{"compound": "a-InGaZnO4 at a low density of 5.53 g/cm³", "system": "O atom (neighbours Ga at 1.83 Å (which has 4 O), In at 2.14 Å (6 O), Zn at 2.15 Å (4 O), In at 2.59 Å (5 O)), defect-free, melt-quenched sample 7", "method": "LAK ΔSCF on r2SCAN geometries", "remark": "not checked against measurements; a learned potential made the glass", "O 1s binding energy relative to the average for oxygen in the defect-free film [eV]": 0.16}
{"compound": "amorphous In-Zn-O with In:Zn = 1:5", "system": "O atom (neighbours Zn at 1.91 Å (which has 4 O), Zn at 2.00 Å (4 O), Zn at 2.01 Å (4 O), Zn at 2.05 Å (4 O)), defect-free, melt-quenched sample 2", "method": "LAK ΔSCF on r2SCAN geometries", "remark": "not checked against measurements; a learned potential made the glass", "O 1s binding energy relative to the average for oxygen in the defect-free film [eV]": -0.23}